Q: What does r2SCAN+rVV10//rev-vdW-DF2 give for the reaction Ru(cymene)* → Ru* + cymene* on Ru(10-15) (cymene: p-cymene) (remark: this method puts whole depositions too far uphill)?
A: The reaction energy with each species adsorbed separately is 0.23 eV.

Task: estimate the rev-vdW-DF2 result for the formation of Mo(CH3NCH2)(N(CH3)2)3* and H* from Mo(N(CH3)2)4* on the (110) surface of Mo with C preadsorbed at an areal density of 9.1 nm⁻² (1.75 nm² cell) (remark: this method puts whole depositions too far uphill; the surface itself rearranges; the layer rearranges into a lower form than its reference; it may split as it lands; the layer has a lower arrangement that the search missed; may include a further rebuilding of the surface).
Answer: reaction energy with each species adsorbed separately -0.65 eV